Computed values

At the transition-state theory on rev-vdW-DF2//r2SCAN+rVV10 level, the etch step NF3(g) → F (on 1 Zn) + NF2 (on 1 S) (NF3 breaking its N-F bond) on bare zinc-blende ZnS(110) (1.22 nm² cell) (remark: not checked against measurements) shows a log10 of the rate per vacant site in s⁻¹ for barrier crossing from the gas phase, 1 Torr and 25 °C of 0.2, a log10 of the rate per vacant site in s⁻¹ for barrier crossing from the gas phase, 1 Torr and 250 °C of 0.8, a log10 of the rate per vacant site in s⁻¹ for barrier crossing from the gas phase, 1 Torr and 600 °C of 1.4, a log10 of the rate coefficient in s⁻¹ for crossing the activation barrier from the adsorbed state, 25 °C of 8.6 and a log10 of the rate coefficient in s⁻¹ for crossing the activation barrier from the adsorbed state, 250 °C of 10.0.